Calculated properties

Ti3WNi2Al6 (space group P2/m) was studied in DFT-PBE, where its DOS near E_F (about ±0.4 eV) equals 0.614 states/eV per atom. Within PBE+D3(BJ), ReSSe (space group P3m1) is found to have a DOS near E_F (about ±0.4 eV) of 0.723 states/eV per atom. hexagonal TiNbVN₃ (space group P-6m2, hexagonal) (P-6m2 chemical order, 0% hetero-pairs) was studied in DFT-PBEsol, where its DOS near E_F (about ±0.4 eV) equals 0.453 states/eV per atom. Within DFT-PBE, orthorhombic Hf₂TiWSi₈ (space group C222, orthorhombic) (shear strain of +2.25% between the [001] and [100] directions) is found to have a DOS near E_F (about ±0.4 eV) of 0.305 states/eV per atom, an E_strain of 2.603 meV atom⁻¹ and a tangential stress of 2.504 GPa.